DFT-r2SCAN gives CuHO5VZn (P2_12_12_1, orthorhombic) a ρ_calc of 4.41 g/cm³ and a cohesion energy of 4.64 eV/atom.
DFT-r2SCAN predicts that Al4Be2Ni (Cmcm, orthorhombic) has a ρ_calc of 3.48 g/cm³, a ΔE vs. competing phases of 107 meV per atom, a cohesion energy of 3.95 eV/atom and a density of states at the Fermi energy of 0.25 per eV per atom.
r2SCAN+rVV10 predicts that alpha-germanium(II) selenide (Pnma, orthorhombic) (without spin polarization) has a ρ_calc of 5.32 g/cm³ and a cohesion energy of 3.59 eV/atom. Measurements on GeSe (Pnma) find a density of 5.6 g/cm³ and a cohesive energy of 642 kJ/mol (heats of formation).
DFT-PBEsol predicts that Rh2Te (Fm-3m) has a ρ_calc of 10.39 g/cm³, a ΔE vs. competing phases of 90 meV per atom and a density of states at the Fermi energy of 0.82 per eV per atom.
DFT-r2SCAN gives Y2AuH4 (I4/mmm) a ρ_calc of 7.49 g/cm³, a ΔE vs. competing phases of 171 meV per atom, a cohesion energy of 3.61 eV/atom and a density of states at the Fermi energy of 0.18 per eV per atom.
r2SCAN+rVV10 gives ordered Cd0.5Zn0.5As (Pca2_1, orthorhombic) a ρ_calc of 6.38 g/cm³, a ΔE vs. competing phases of 32 meV per atom and a cohesion energy of 2.43 eV/atom.
r2SCAN+rVV10 gives OsTe4Th5 (P4/m, tetragonal) a ρ_calc of 11.25 g/cm³, a ΔE vs. competing phases of 253 meV per atom, a cohesion energy of 5.95 eV/atom and a density of states at the Fermi energy of 0.80 per eV per atom.
r2SCAN+rVV10 gives PtS6Si2 (P-31m, trigonal) a ρ_calc of 4.38 g/cm³, a ΔE vs. competing phases of 17 meV per atom and a cohesion energy of 4.45 eV/atom.
DFT-r2SCAN gives hafnium silicon selenide (P4/nmm, tetragonal) a ρ_calc of 8.23 g/cm³, a ΔE vs. competing phases of -38 meV per atom, a cohesion energy of 5.65 eV/atom and a density of states at the Fermi energy of 0.16 per eV per atom. In the lab, it shows a density of 8.65 g/cm³ (tetragonal, X-ray density).
DFT-r2SCAN gives Ag2HgSiTe4 (I-4, tetragonal) a ρ_calc of 6.27 g/cm³, a ΔE vs. competing phases of -5 meV per atom and a cohesion energy of 2.63 eV/atom.
DFT-r2SCAN gives AgCuF5 (C2/c, monoclinic) a ρ_calc of 4.82 g/cm³, a ΔE vs. competing phases of -9 meV per atom and a cohesion energy of 3.12 eV/atom.
DFT-HSE06 gives Al2C2W (P-6m2, hexagonal) a ρ_calc of 7.56 g/cm³ and a ΔE vs. competing phases of 120 meV per atom.
DFT-r2SCAN gives Hg6Pr (P4/mmm, tetragonal) a ρ_calc of 12.22 g/cm³, a ΔE vs. competing phases of 22 meV per atom and a density of states at the Fermi energy of 0.48 per eV per atom.
DFT-r2SCAN gives LaO6Rh3 (Pnma, orthorhombic) a ρ_calc of 7.64 g/cm³, a ΔE vs. competing phases of 8 meV per atom and a cohesion energy of 5.36 eV/atom.
DFT-r2SCAN gives BiPbTe2 (R-3m, rhombohedral) a ρ_calc of 8.23 g/cm³, a ΔE vs. competing phases of 147 meV per atom, a cohesion energy of 2.62 eV/atom and a density of states at the Fermi energy of 0.54 per eV per atom.
DFT-r2SCAN predicts that ordered Mg0.2Zn0.8O (I4/m, tetragonal) has a ρ_calc of 6.30 g/cm³, a ΔE vs. competing phases of 80 meV per atom and a cohesion energy of 4.00 eV/atom.
DFT-r2SCAN predicts that Al15La16O48Sb (R3, rhombohedral) has a ρ_calc of 6.52 g/cm³, a ΔE vs. competing phases of 56 meV per atom and a cohesion energy of 6.70 eV/atom.
r2SCAN+rVV10 predicts that Br3I3NbTl (R3, rhombohedral) has a ρ_calc of 5.11 g/cm³, a ΔE vs. competing phases of 28 meV per atom and a cohesion energy of 3.01 eV/atom.
DFT-r2SCAN predicts that Ta3Os (P4/mmm) has a ρ_calc of 18.02 g/cm³, a ΔE vs. competing phases of 55 meV per atom, a cohesion energy of 8.32 eV/atom and a density of states at the Fermi energy of 0.34 per eV per atom.
r2SCAN+U predicts that BiFeNaO6Ta (R3, rhombohedral) has a ρ_calc of 7.61 g/cm³ and a ΔE vs. competing phases of 46 meV per atom.
DFT-r2SCAN gives ruthenium ditelluride (P-31m, trigonal) a ρ_calc of 8.39 g/cm³, a ΔE vs. competing phases of 118 meV per atom and a cohesion energy of 3.89 eV/atom. Experiment gives RuTe2 (pyrite, Pa-3) a density of 9.066 g/cm³.
DFT-r2SCAN gives DyKS2 (R-3m, rhombohedral) a ρ_calc of 4.28 g/cm³ and a ΔE vs. competing phases of -209 meV per atom.
r2SCAN+rVV10 predicts that CaPbSnTe3 (Imm2, orthorhombic) has a ρ_calc of 6.30 g/cm³, a ΔE vs. competing phases of 23 meV per atom and a cohesion energy of 3.59 eV/atom.
r2SCAN+rVV10 predicts that alpha-strontium carbodiimide has a ρ_calc of 3.23 g/cm³, a ΔE vs. competing phases of -396 meV per atom and a cohesion energy of 5.82 eV/atom.